r2SCAN-D4//ωB97X-D3(BJ) gives gaseous Se(NH2)2 (name: diamidoselenium) (remark: not checked against measurements) a vertical ionization energy of 8.75 eV and an adiabatic ionization energy of 7.85 eV.
PBE0-D3(BJ)//ωB97X-D3(BJ) gives gaseous PtCp(OH) (name: (cyclopentadienyl)(hydroxo)platinum) (remark: not checked against measurements) a vertical ionization energy of 7.98 eV, an adiabatic ionization energy of 7.28 eV, a vertical electron affinity of 0.91 eV, an adiabatic electron affinity (the anion is rearranged) of 1.61 eV and an anion vertical detachment energy (the anion is rearranged) of 2.26 eV.
CCSD(T)//ωB97X-D3(BJ) gives gaseous OiPr (name: isopropoxyl radical) (remark: not checked against measurements) a vertical ionization energy of 10.14 eV, an adiabatic ionization energy (the cation is rearranged) of 5.66 eV, a vertical electron affinity of 1.60 eV and an anion vertical detachment energy of 1.96 eV.
r2SCAN-D4//ωB97X-D3(BJ) predicts that gaseous Mo(NMe2)4 (name: tetrakis(dimethylamido)molybdenum) (remark: not checked against measurements) has a vertical ionization energy of 4.87 eV and an adiabatic ionization energy of 4.89 eV.
r2SCAN-D4//ωB97X-D3(BJ) gives gaseous GaCl2(SMe) (name: dichloro(methanethiolato)gallium) (remark: not checked against measurements) a vertical ionization energy of 9.62 eV, an adiabatic ionization energy of 9.26 eV, a vertical electron affinity of 0.17 eV, an adiabatic electron affinity of 1.58 eV and an anion vertical detachment energy of 2.71 eV.
B2GP-PLYP-D3(BJ)//ωB97X-D3(BJ) gives gaseous CoCl2(py) (name: dichloro(pyridine)cobalt) (remark: not checked against measurements) a vertical ionization energy of 9.26 eV, an adiabatic ionization energy of 8.81 eV, a vertical electron affinity of 1.61 eV, an adiabatic electron affinity of 1.68 eV and an anion vertical detachment energy of 1.80 eV.
B2GP-PLYP-D3(BJ)//ωB97X-D3(BJ) predicts that gaseous CBrI3 (name: bromotriiodomethane) has a vertical ionization energy of 8.93 eV.
B2GP-PLYP-D3(BJ)//ωB97X-D3(BJ) predicts that gaseous IrMeF2 (name: difluoro(methyl)iridium) (remark: not checked against measurements) has a vertical ionization energy of 9.93 eV, an adiabatic ionization energy of 9.85 eV, a vertical electron affinity of 1.91 eV, an adiabatic electron affinity of 2.23 eV and an anion vertical detachment energy of 2.53 eV.